Calculated properties

Sr2Pd6AlSi [C2/m] / r2SCAN / plasma frequency ω_p: 3.32 eV / Fermi velocity v_F (rms): 5.09 ×10⁵ m/s / resistivity–mean free path product (ρλ): 25.0 ×10⁻¹⁶ Ω m² / minimum unscreened plasma frequency: 2.94 eV / maximum plasma energy ħω_p: 3.83 eV / ρλ product along the best axis: 19.5 ×10⁻¹⁶ Ω m²
C24H24Cl6Sb [P-1] / r2SCAN+rVV10 / plasma frequency ω_p: 0.87 eV / Fermi velocity v_F (rms): 2.70 ×10⁵ m/s / resistivity–mean free path product (ρλ): 175 ×10⁻¹⁶ Ω m² / minimum unscreened plasma frequency: 0.05 eV / maximum plasma energy ħω_p: 1.51 eV / ρλ product along the best axis: 58.4 ×10⁻¹⁶ Ω m²
CaLaNi4Si2 [P-6m2] / r2SCAN / plasma frequency ω_p: 5.30 eV / Fermi velocity v_F (rms): 5.95 ×10⁵ m/s / resistivity–mean free path product (ρλ): 10.9 ×10⁻¹⁶ Ω m² / minimum unscreened plasma frequency: 1.89 eV / maximum plasma energy ħω_p: 6.35 eV / ρλ product along the best axis: 7.71 ×10⁻¹⁶ Ω m²
La2BiNF [I-4m2] / r2SCAN / plasma frequency ω_p: 3.92 eV / Fermi velocity v_F (rms): 9.16 ×10⁵ m/s / resistivity–mean free path product (ρλ): 29.4 ×10⁻¹⁶ Ω m² / minimum unscreened plasma frequency: 0.21 eV / maximum plasma energy ħω_p: 4.79 eV / ρλ product along the best axis: 19.6 ×10⁻¹⁶ Ω m²
La5Ir2In2 [Cmce] / r2SCAN / plasma frequency ω_p: 2.20 eV / Fermi velocity v_F (rms): 2.69 ×10⁵ m/s / resistivity–mean free path product (ρλ): 29.4 ×10⁻¹⁶ Ω m² / minimum unscreened plasma frequency: 1.82 eV / maximum plasma energy ħω_p: 2.57 eV / ρλ product along the best axis: 22.5 ×10⁻¹⁶ Ω m²
Hf2WNi [P4/mmm] / r2SCAN / plasma frequency ω_p: 5.07 eV / Fermi velocity v_F (rms): 4.66 ×10⁵ m/s / resistivity–mean free path product (ρλ): 9.39 ×10⁻¹⁶ Ω m² / minimum unscreened plasma frequency: 4.26 eV / maximum plasma energy ħω_p: 5.43 eV / ρλ product along the best axis: 8.03 ×10⁻¹⁶ Ω m²
SrRhO2 [Cmcm] / r2SCAN / plasma frequency ω_p: 3.04 eV / Fermi velocity v_F (rms): 4.61 ×10⁵ m/s / resistivity–mean free path product (ρλ): 30.1 ×10⁻¹⁶ Ω m² / minimum unscreened plasma frequency: 0.45 eV / maximum plasma energy ħω_p: 5.20 eV / ρλ product along the best axis: 10.8 ×10⁻¹⁶ Ω m²
LaMg2Zn2Sn2 [R-3m] / r2SCAN / plasma frequency ω_p: 4.35 eV / Fermi velocity v_F (rms): 7.97 ×10⁵ m/s / resistivity–mean free path product (ρλ): 22.6 ×10⁻¹⁶ Ω m² / minimum unscreened plasma frequency: 2.63 eV / maximum plasma energy ħω_p: 4.99 eV / ρλ product along the best axis: 17.8 ×10⁻¹⁶ Ω m²
Ba3Ru2O7 [Cmmm] / r2SCAN+rVV10 / plasma frequency ω_p: 2.73 eV / Fermi velocity v_F (rms): 4.97 ×10⁵ m/s / resistivity–mean free path product (ρλ): 33.3 ×10⁻¹⁶ Ω m² / minimum unscreened plasma frequency: 0.13 eV / maximum plasma energy ħω_p: 3.42 eV / ρλ product along the best axis: 22.0 ×10⁻¹⁶ Ω m²
B2 HoAu / r2SCAN / plasma frequency ω_p: 5.74 eV / Fermi velocity v_F (rms): 7.86 ×10⁵ m/s / resistivity–mean free path product (ρλ): 12.1 ×10⁻¹⁶ Ω m²
TiMoN2 [P4/mmm] / r2SCAN / plasma frequency ω_p: 6.13 eV / Fermi velocity v_F (rms): 5.49 ×10⁵ m/s / resistivity–mean free path product (ρλ): 7.32 ×10⁻¹⁶ Ω m² / minimum unscreened plasma frequency: 5.98 eV / maximum plasma energy ħω_p: 6.43 eV / ρλ product along the best axis: 6.86 ×10⁻¹⁶ Ω m²
IrInSb [F-43m] / r2SCAN / plasma frequency ω_p: 5.66 eV / Fermi velocity v_F (rms): 7.89 ×10⁵ m/s / resistivity–mean free path product (ρλ): 12.4 ×10⁻¹⁶ Ω m²
Mn2Pd8Sn [C2/m] / r2SCAN / plasma frequency ω_p: 3.67 eV / Fermi velocity v_F (rms): 4.85 ×10⁵ m/s / resistivity–mean free path product (ρλ): 19.3 ×10⁻¹⁶ Ω m² / minimum unscreened plasma frequency: 3.30 eV / maximum plasma energy ħω_p: 4.31 eV / ρλ product along the best axis: 15.3 ×10⁻¹⁶ Ω m²
Cu4GaAl [C2/m] / r2SCAN / plasma frequency ω_p: 7.96 eV / Fermi velocity v_F (rms): 11.8 ×10⁵ m/s / resistivity–mean free path product (ρλ): 9.42 ×10⁻¹⁶ Ω m² / minimum unscreened plasma frequency: 7.08 eV / maximum plasma energy ħω_p: 8.52 eV / ρλ product along the best axis: 8.60 ×10⁻¹⁶ Ω m²
KPtCl6 [C2/c] / r2SCAN+rVV10 / plasma frequency ω_p: 0.98 eV / Fermi velocity v_F (rms): 1.30 ×10⁵ m/s / resistivity–mean free path product (ρλ): 74.3 ×10⁻¹⁶ Ω m² / minimum unscreened plasma frequency: 0.67 eV / maximum plasma energy ħω_p: 1.18 eV / ρλ product along the best axis: 58.0 ×10⁻¹⁶ Ω m²
SrPdPtSn2 [I-4m2] / r2SCAN / plasma frequency ω_p: 5.24 eV / Fermi velocity v_F (rms): 7.12 ×10⁵ m/s / resistivity–mean free path product (ρλ): 13.2 ×10⁻¹⁶ Ω m² / minimum unscreened plasma frequency: 5.03 eV / maximum plasma energy ħω_p: 5.34 eV / ρλ product along the best axis: 12.1 ×10⁻¹⁶ Ω m²
SrMgIr [Pnma] / r2SCAN / plasma frequency ω_p: 3.03 eV / Fermi velocity v_F (rms): 4.20 ×10⁵ m/s / resistivity–mean free path product (ρλ): 24.4 ×10⁻¹⁶ Ω m² / minimum unscreened plasma frequency: 2.74 eV / maximum plasma energy ħω_p: 3.32 eV / ρλ product along the best axis: 22.2 ×10⁻¹⁶ Ω m²
Y2ZrAlN [P4/mmm] / r2SCAN / plasma frequency ω_p: 3.96 eV / Fermi velocity v_F (rms): 4.77 ×10⁵ m/s / resistivity–mean free path product (ρλ): 15.2 ×10⁻¹⁶ Ω m² / minimum unscreened plasma frequency: 3.80 eV / maximum plasma energy ħω_p: 4.04 eV / ρλ product along the best axis: 14.4 ×10⁻¹⁶ Ω m²
Ta3Ga [Cmcm] / r2SCAN / plasma frequency ω_p: 2.76 eV / Fermi velocity v_F (rms): 3.62 ×10⁵ m/s / resistivity–mean free path product (ρλ): 24.7 ×10⁻¹⁶ Ω m² / minimum unscreened plasma frequency: 2.52 eV / maximum plasma energy ħω_p: 2.92 eV / ρλ product along the best axis: 21.9 ×10⁻¹⁶ Ω m²
Sr2Pd3Ga4Ge [P-4m2] / r2SCAN / plasma frequency ω_p: 4.41 eV / Fermi velocity v_F (rms): 5.55 ×10⁵ m/s / resistivity–mean free path product (ρλ): 14.7 ×10⁻¹⁶ Ω m² / minimum unscreened plasma frequency: 2.13 eV / maximum plasma energy ħω_p: 5.19 eV / ρλ product along the best axis: 10.8 ×10⁻¹⁶ Ω m²
ScAuSi [P-6m2] / r2SCAN / plasma frequency ω_p: 1.47 eV / Fermi velocity v_F (rms): 3.86 ×10⁵ m/s / resistivity–mean free path product (ρλ): 112 ×10⁻¹⁶ Ω m² / minimum unscreened plasma frequency: 1.19 eV / maximum plasma energy ħω_p: 1.60 eV / ρλ product along the best axis: 108 ×10⁻¹⁶ Ω m²
ZrGa2Al6 [C2/m] / r2SCAN / plasma frequency ω_p: 5.46 eV / Fermi velocity v_F (rms): 7.65 ×10⁵ m/s / resistivity–mean free path product (ρλ): 13.8 ×10⁻¹⁶ Ω m² / minimum unscreened plasma frequency: 4.41 eV / maximum plasma energy ħω_p: 6.28 eV / ρλ product along the best axis: 11.3 ×10⁻¹⁶ Ω m²
CuAmBr6 [C2/m] / r2SCAN+U+rVV10 / plasma frequency ω_p: 0.32 eV / Fermi velocity v_F (rms): 0.91 ×10⁵ m/s / resistivity–mean free path product (ρλ): 493 ×10⁻¹⁶ Ω m² / minimum unscreened plasma frequency: 0.17 eV / maximum plasma energy ħω_p: 0.47 eV / ρλ product along the best axis: 249 ×10⁻¹⁶ Ω m²
Ba2Ir2Si2B [C2/m] / r2SCAN / plasma frequency ω_p: 3.20 eV / Fermi velocity v_F (rms): 5.23 ×10⁵ m/s / resistivity–mean free path product (ρλ): 26.5 ×10⁻¹⁶ Ω m² / minimum unscreened plasma frequency: 1.88 eV / maximum plasma energy ħω_p: 4.37 eV / ρλ product along the best axis: 14.8 ×10⁻¹⁶ Ω m²
Sr2PtAg [P21/m] / r2SCAN / plasma frequency ω_p: 3.57 eV / Fermi velocity v_F (rms): 6.03 ×10⁵ m/s / resistivity–mean free path product (ρλ): 25.1 ×10⁻¹⁶ Ω m² / minimum unscreened plasma frequency: 2.93 eV / maximum plasma energy ħω_p: 4.13 eV / ρλ product along the best axis: 19.5 ×10⁻¹⁶ Ω m²
Ti2NiGe2 [C2/m] / r2SCAN / plasma frequency ω_p: 2.47 eV / Fermi velocity v_F (rms): 2.44 ×10⁵ m/s / resistivity–mean free path product (ρλ): 22.6 ×10⁻¹⁶ Ω m² / minimum unscreened plasma frequency: 2.22 eV / maximum plasma energy ħω_p: 2.72 eV / ρλ product along the best axis: 19.9 ×10⁻¹⁶ Ω m²
Sn6As2Te3Se [C2/m] / r2SCAN+rVV10 / plasma frequency ω_p: 4.16 eV / Fermi velocity v_F (rms): 6.48 ×10⁵ m/s / resistivity–mean free path product (ρλ): 20.1 ×10⁻¹⁶ Ω m² / minimum unscreened plasma frequency: 3.90 eV / maximum plasma energy ħω_p: 4.30 eV / ρλ product along the best axis: 18.5 ×10⁻¹⁶ Ω m²
BaAg8Se6 [R-3] / r2SCAN+rVV10 / plasma frequency ω_p: 2.03 eV / Fermi velocity v_F (rms): 2.26 ×10⁵ m/s / resistivity–mean free path product (ρλ): 29.9 ×10⁻¹⁶ Ω m² / minimum unscreened plasma frequency: 0.89 eV / maximum plasma energy ħω_p: 2.41 eV / ρλ product along the best axis: 21.8 ×10⁻¹⁶ Ω m²
YMgZn2 [Fm-3m] / r2SCAN / plasma frequency ω_p: 5.67 eV / Fermi velocity v_F (rms): 8.81 ×10⁵ m/s / resistivity–mean free path product (ρλ): 13.6 ×10⁻¹⁶ Ω m²
LaPt2CuZn [I-4m2] / r2SCAN / plasma frequency ω_p: 4.39 eV / Fermi velocity v_F (rms): 5.58 ×10⁵ m/s / resistivity–mean free path product (ρλ): 15.4 ×10⁻¹⁶ Ω m² / minimum unscreened plasma frequency: 3.75 eV / maximum plasma energy ħω_p: 4.68 eV / ρλ product along the best axis: 14.2 ×10⁻¹⁶ Ω m²
Y2Fe2Co15 [R-3m] / r2SCAN / plasma frequency ω_p: 3.66 eV / Fermi velocity v_F (rms): 3.14 ×10⁵ m/s / resistivity–mean free path product (ρλ): 17.0 ×10⁻¹⁶ Ω m² / minimum unscreened plasma frequency: 3.60 eV / maximum plasma energy ħω_p: 3.77 eV / ρλ product along the best axis: 16.5 ×10⁻¹⁶ Ω m²
V8W [I4/mmm] / r2SCAN / plasma frequency ω_p: 4.42 eV / Fermi velocity v_F (rms): 2.79 ×10⁵ m/s / resistivity–mean free path product (ρλ): 7.69 ×10⁻¹⁶ Ω m² / minimum unscreened plasma frequency: 3.77 eV / maximum plasma energy ħω_p: 5.49 eV / ρλ product along the best axis: 4.89 ×10⁻¹⁶ Ω m²